Simulation summary

ZrCuSiAs (space group P4/nmm), CB electrons; r²SCAN + spin-orbit coupling (remark: The undoped crystal's own electrons and holes change the coefficient by 10 μV/K or more up to 10²¹ per cm³ at 300 K, up to 10²¹ at 600 K and up to 10²¹ at 900 K, and the second set's often at heavier doping and lower temperature too. Those values hang on the overlap, and on giving electrons and holes the same relaxation time. r2SCAN can close a real gap. HSE06 gives these bands no gap); Seebeck coefficient at 300 K and a carrier concentration of 1e+18 cm⁻³: -6 uV/K; Seebeck coefficient at 300 K and a carrier concentration of 1e+19 cm⁻³: -6 uV/K; Seebeck coefficient at 300 K and a carrier concentration of 1e+20 cm⁻³: -6 uV/K; Seebeck coefficient at 300 K and a carrier concentration of 1e+21 cm⁻³: -2 uV/K
BaSn2IF5 (space group Pmma), holes; HSE06 + spin-orbit coupling; Seebeck coefficient at 300 K and a carrier concentration of 1e+21 cm⁻³: 17 uV/K